Computed values

With SCAN, we obtain for rhombohedral ordered Zr₀.₂₅Hf₀.₇₅N in R3̄m, #166 a N(E) within ~0.2 eV of E_F of 0.296 states/eV per atom.
With DFT (PBEsol), we obtain for half-Heusler MnPdSb a N(E) within ~0.2 eV of E_F of 0.275 states/eV per atom, a ⟨v_F⟩ of 7.927 10⁵ m/s, a degree of spin polarisation around E_F of 61.78 %, a Voigt–Reuss–Hill shear modulus of 25.71 GPa, a VRH Young's modulus of 71.65 GPa and a C11 of 132.6 GPa.